DFT results

PBEsol on HSE06 geometries gives a missing In atom complexed with a N substitutional on O in bixbyite indium oxide (charge +1, spin 1/2, on the In site with 6 O at a mean 2.19 Å, about C1 symmetry, nucleus: In with 5 O at 2.08 to 2.22 Å, 3.43 Å from the atom with the most spin) (remark: this charge is never the stable one; the isotropic part lacks core polarization) a Fermi contact hyperfine parameter a of ¹¹⁵In of 68.3 MHz and an anisotropic ¹¹⁵In hyperfine interaction constant b (A∥ = a + 2b) of 1.76 MHz.
r2SCAN on HSE06 geometries gives a missing P atom complexed with a S substitutional on P in indium phosphide (charge +1, spin 1/2, about C1 symmetry, nucleus: In with 3 P at 2.56 to 2.62 Å and 1 In at 3.23 Å, 4.08 Å from the atom with the most spin) (remark: this charge is never the stable one; the isotropic part lacks core polarization; in a test radical the isotropic part was over 25% off the all-electron value) a Fermi contact hyperfine parameter a of ¹¹⁵In of 1016 MHz and an anisotropic ¹¹⁵In hyperfine interaction constant b (A∥ = a + 2b) of 40.3 MHz.
DFT-HSE06 predicts that a Ge vacancy complexed with In at a substitutional site in germanium (at the measured lattice, charge 0, spin 1/2, about C2h symmetry, nucleus: In with 6 Ge at 2.87 to 2.90 Å, part of the defect, 2.87 Å from the atom with the most spin) (remark: probably depends on the cell's size; sensitive to the k-mesh; the isotropic part lacks core polarization) has a Fermi contact hyperfine parameter a of ¹¹⁵In of -211 MHz and an anisotropic ¹¹⁵In hyperfine interaction constant b (A∥ = a + 2b) of -5.40 MHz.
DFT-HSE06 predicts that an In substitutional on Sn complexed with an In substitutional on Sn in rutile tin dioxide (space group P4<sub>2</sub>/mnm, no. 136) (charge 0, spin 1, about Cs symmetry, nucleus: In with 6 O at 2.07 to 2.23 Å, part of the defect, 2.23 Å from the atom with the most spin) (remark: the isotropic part lacks core polarization) has a Fermi contact hyperfine parameter a of ¹¹⁵In of -30.9 MHz and an anisotropic ¹¹⁵In hyperfine interaction constant b (A∥ = a + 2b) of -0.75 MHz.
PBEsol on HSE06 geometries predicts that Rh on Ga's site in InGaZnO4 (space group P2/m) (Ga and Zn ordered in rows, charge 0, spin 1, about Cs symmetry, nucleus: In with 6 O at 2.16 to 2.24 Å, 3.67 Å from the atom with the most spin) (remark: the isotropic part lacks core polarization) has a Fermi contact hyperfine parameter a of ¹¹⁵In of 7.39 MHz and an anisotropic ¹¹⁵In hyperfine interaction constant b (A∥ = a + 2b) of 0.56 MHz.
r2SCAN on HSE06 geometries gives H in an interstitial position complexed with an In substitutional on Hf in monoclinic hafnium oxide (space group P2<sub>1</sub>/c, no. 14) (charge +1, spin 1/2, about C1 symmetry, nucleus: In with 6 O at 2.07 to 2.33 Å, part of the defect, 2.51 Å from the atom with the most spin) (remark: the isotropic part lacks core polarization) a Fermi contact hyperfine parameter a of ¹¹⁵In of -114 MHz and an anisotropic ¹¹⁵In hyperfine interaction constant b (A∥ = a + 2b) of 1.96 MHz.
r2SCAN on HSE06 geometries gives an In substitutional on Ga complexed with a Fe substitutional on Ga in gallium nitride (charge 0, spin 5/2, about Cs symmetry, nucleus: In with 4 N at 2.10 to 2.11 Å, part of the defect, 3.21 Å from the atom with the most spin) (remark: the isotropic part lacks core polarization) a Fermi contact hyperfine parameter a of ¹¹⁵In of 8.90 MHz and an anisotropic ¹¹⁵In hyperfine interaction constant b (A∥ = a + 2b) of 1.67 MHz.
DD-PBE0 on HSE06 geometries predicts that Ca on Ga's site next to In on Ga's site in beta-Ga2O3 (space group C2/m) (charge 0, spin 1/2, on the Ga site with 6 O at a mean 2.00 Å and the Ga site with 6 O at a mean 2.00 Å, about C1 symmetry, nucleus: In with 6 O at 2.08 to 2.21 Å, part of the defect, 5.03 Å from the atom with the most spin) (remark: the isotropic part lacks core polarization) has a Fermi contact hyperfine parameter a of ¹¹⁵In of -2.37 MHz and an anisotropic ¹¹⁵In hyperfine interaction constant b (A∥ = a + 2b) of 0.23 MHz.